Calculated properties

triclinic MnGa2Se2S2 in P1 by r²SCAN => rms displacement of Se along the a axis at 298 K 0.106 Å, square root of the b-axis mean-square displacement of Se at 298 K 0.103 Å, Se c-axis RMS displacement at 298 K 0.109 Å, rms displacement of S along the a axis at 298 K 0.105 Å, square root of the b-axis mean-square displacement of S at 298 K 0.107 Å, S c-axis RMS displacement at 298 K 0.099 Å
Ga2AlSb3 in I-4m2 by r2SCAN+rVV10 => Ga c-axis RMS displacement at 298 K 0.111 Å, root-mean-square displacement of gallium perpendicular to the c axis at 298 K 0.110 Å, Al c-axis RMS displacement at 298 K 0.108 Å, root-mean-square displacement of aluminum perpendicular to the c axis at 298 K 0.110 Å, Sb c-axis RMS displacement at 298 K 0.104 Å, root-mean-square displacement of antimony perpendicular to the c axis at 298 K 0.102 Å
NiAlS2 in I212121 by r²SCAN => rms displacement of S along the a axis at 298 K 0.088 Å, square root of the b-axis mean-square displacement of S at 298 K 0.091 Å, S c-axis RMS displacement at 298 K 0.090 Å
orthorhombic TiP2S6 in Fdd2 by r²SCAN => rms displacement of Ti along the a axis at 298 K 0.150 Å, square root of the b-axis mean-square displacement of Ti at 298 K 0.131 Å, Ti c-axis RMS displacement at 298 K 0.115 Å, rms displacement of P along the a axis at 298 K 0.148 Å, square root of the b-axis mean-square displacement of P at 298 K 0.129 Å, P c-axis RMS displacement at 298 K 0.121 Å
triclinic ZnInGaTeSe3 in P1 by r2SCAN+rVV10 => rms displacement of Ga along the a axis at 298 K 0.118 Å, square root of the b-axis mean-square displacement of Ga at 298 K 0.117 Å, Ga c-axis RMS displacement at 298 K 0.105 Å, rms displacement of Te along the a axis at 298 K 0.110 Å, square root of the b-axis mean-square displacement of Te at 298 K 0.106 Å, Te c-axis RMS displacement at 298 K 0.113 Å
LaZn2PN4 in I-42m by r²SCAN => N c-axis RMS displacement at 298 K 0.081 Å, root-mean-square displacement of nitrogen perpendicular to the c axis at 298 K 0.066 Å
SnMoO4 in I41md by r²SCAN => Sn c-axis RMS displacement at 298 K 0.049 Å, root-mean-square displacement of tin perpendicular to the c axis at 298 K 0.056 Å, Mo c-axis RMS displacement at 298 K 0.048 Å, root-mean-square displacement of molybdenum perpendicular to the c axis at 298 K 0.055 Å, O c-axis RMS displacement at 298 K 0.064 Å, root-mean-square displacement of oxygen perpendicular to the c axis at 298 K 0.075 Å
Sr2GeSe2S2 in Ama2 by r2SCAN+rVV10 => rms displacement of Se along the a axis at 298 K 0.101 Å, square root of the b-axis mean-square displacement of Se at 298 K 0.125 Å, Se c-axis RMS displacement at 298 K 0.108 Å, rms displacement of S along the a axis at 298 K 0.108 Å, square root of the b-axis mean-square displacement of S at 298 K 0.105 Å, S c-axis RMS displacement at 298 K 0.104 Å
triclinic PtSe2F in P-1 by r2SCAN+rVV10 => rms displacement of F along the a axis at 298 K 0.144 Å, square root of the b-axis mean-square displacement of F at 298 K 0.165 Å, F c-axis RMS displacement at 298 K 0.108 Å
rhombohedral BiInSe2 in R3m by r2SCAN+rVV10 => Bi c-axis RMS displacement at 298 K 0.126 Å, root-mean-square displacement of bismuth perpendicular to the c axis at 298 K 0.106 Å, In c-axis RMS displacement at 298 K 0.154 Å, root-mean-square displacement of indium perpendicular to the c axis at 298 K 0.156 Å, Se c-axis RMS displacement at 298 K 0.121 Å, root-mean-square displacement of selenium perpendicular to the c axis at 298 K 0.108 Å
triclinic Cs3Mo4O4(PO4)3 in P1 by r2SCAN+U => rms displacement of P along the a axis at 298 K 0.092 Å, square root of the b-axis mean-square displacement of P at 298 K 0.093 Å, P c-axis RMS displacement at 298 K 0.094 Å, rms displacement of O along the a axis at 298 K 0.107 Å, square root of the b-axis mean-square displacement of O at 298 K 0.108 Å, O c-axis RMS displacement at 298 K 0.108 Å
rhombohedral MnSeS in R3m by r2SCAN+rVV10 => Mn c-axis RMS displacement at 298 K 0.103 Å, root-mean-square displacement of manganese perpendicular to the c axis at 298 K 0.083 Å, Se c-axis RMS displacement at 298 K 0.101 Å, root-mean-square displacement of selenium perpendicular to the c axis at 298 K 0.089 Å, S c-axis RMS displacement at 298 K 0.103 Å, root-mean-square displacement of sulfur perpendicular to the c axis at 298 K 0.089 Å
triclinic ZnAl2SeS3 in P1 by r²SCAN => rms displacement of Zn along the a axis at 298 K 0.105 Å, square root of the b-axis mean-square displacement of Zn at 298 K 0.104 Å, Zn c-axis RMS displacement at 298 K 0.107 Å, rms displacement of Al along the a axis at 298 K 0.094 Å, square root of the b-axis mean-square displacement of Al at 298 K 0.095 Å, Al c-axis RMS displacement at 298 K 0.090 Å
monoclinic Mn2VO3(PO4) in Cm by r2SCAN+U => rms displacement of Mn along the a axis at 298 K 0.086 Å, square root of the b-axis mean-square displacement of Mn at 298 K 0.080 Å, Mn c-axis RMS displacement at 298 K 0.092 Å, rms displacement of V along the a axis at 298 K 0.089 Å, square root of the b-axis mean-square displacement of V at 298 K 0.074 Å, V c-axis RMS displacement at 298 K 0.066 Å
CuNiP2O7 in C2 by r2SCAN+U => rms displacement of P along the a axis at 298 K 0.067 Å, square root of the b-axis mean-square displacement of P at 298 K 0.067 Å, P c-axis RMS displacement at 298 K 0.064 Å, rms displacement of O along the a axis at 298 K 0.101 Å, square root of the b-axis mean-square displacement of O at 298 K 0.094 Å, O c-axis RMS displacement at 298 K 0.097 Å
tetragonal Y2Ti2O5S2 in I4/mmm by r²SCAN => Y c-axis RMS displacement at 298 K 0.078 Å, root-mean-square displacement of yttrium perpendicular to the c axis at 298 K 0.063 Å, Ti c-axis RMS displacement at 298 K 0.065 Å, root-mean-square displacement of titanium perpendicular to the c axis at 298 K 0.063 Å, O c-axis RMS displacement at 298 K 0.082 Å, root-mean-square displacement of oxygen perpendicular to the c axis at 298 K 0.083 Å
monoclinic HfVSi2O7 in C2 by r2SCAN+U => rms displacement of Hf along the a axis at 298 K 0.058 Å, square root of the b-axis mean-square displacement of Hf at 298 K 0.056 Å, Hf c-axis RMS displacement at 298 K 0.058 Å, rms displacement of V along the a axis at 298 K 0.070 Å, square root of the b-axis mean-square displacement of V at 298 K 0.063 Å, V c-axis RMS displacement at 298 K 0.073 Å
monoclinic Ag2In2Te3S in C2 by r2SCAN+rVV10 => rms displacement of Te along the a axis at 298 K 0.144 Å, square root of the b-axis mean-square displacement of Te at 298 K 0.137 Å, Te c-axis RMS displacement at 298 K 0.132 Å, rms displacement of S along the a axis at 298 K 0.124 Å, square root of the b-axis mean-square displacement of S at 298 K 0.135 Å, S c-axis RMS displacement at 298 K 0.136 Å
orthorhombic HgCdS2 in Pna2_1 by r2SCAN+rVV10 => rms displacement of Hg along the a axis at 298 K 0.183 Å, square root of the b-axis mean-square displacement of Hg at 298 K 0.184 Å, Hg c-axis RMS displacement at 298 K 0.189 Å, rms displacement of Cd along the a axis at 298 K 0.147 Å, square root of the b-axis mean-square displacement of Cd at 298 K 0.146 Å, Cd c-axis RMS displacement at 298 K 0.151 Å
Mg2InTaO6 in R3 by r²SCAN => O c-axis RMS displacement at 298 K 0.075 Å, root-mean-square displacement of oxygen perpendicular to the c axis at 298 K 0.071 Å
orthorhombic NbOF3 in Aem2 by r2SCAN+rVV10 => rms displacement of Nb along the a axis at 298 K 0.067 Å, square root of the b-axis mean-square displacement of Nb at 298 K 0.095 Å, Nb c-axis RMS displacement at 298 K 0.066 Å, rms displacement of O along the a axis at 298 K 0.094 Å, square root of the b-axis mean-square displacement of O at 298 K 0.130 Å, O c-axis RMS displacement at 298 K 0.086 Å
Se2S in C2 by r2SCAN+rVV10 => rms displacement of Se along the a axis at 298 K 0.156 Å, square root of the b-axis mean-square displacement of Se at 298 K 0.168 Å, Se c-axis RMS displacement at 298 K 0.113 Å, rms displacement of S along the a axis at 298 K 0.178 Å, square root of the b-axis mean-square displacement of S at 298 K 0.154 Å, S c-axis RMS displacement at 298 K 0.115 Å
monoclinic NaCu(SO4)F in C2/c by r²SCAN => rms displacement of Na along the a axis at 298 K 0.227 Å, square root of the b-axis mean-square displacement of Na at 298 K 0.101 Å, Na c-axis RMS displacement at 298 K 0.355 Å, rms displacement of Cu along the a axis at 298 K 0.120 Å, square root of the b-axis mean-square displacement of Cu at 298 K 0.091 Å, Cu c-axis RMS displacement at 298 K 0.079 Å
Ag2AlBSe4 in I-4 by r²SCAN => Se c-axis RMS displacement at 298 K 0.122 Å, root-mean-square displacement of selenium perpendicular to the c axis at 298 K 0.105 Å